| Crystal | Case | Theory | Ti 4s contribution to the orbital from which the electron is removed in vertical ionisation [%] | Ti 3d contribution to the orbital from which the electron is removed in vertical ionisation [%] | RMS radius of the vertically ionized orbital [angstrom] |
|---|---|---|---|---|---|
| gaseous Ti(OiPr)2 | name: diisopropoxotitanium | ωB97M-V//ωB97X-D3(BJ) | 51 | 45 | 1.6 |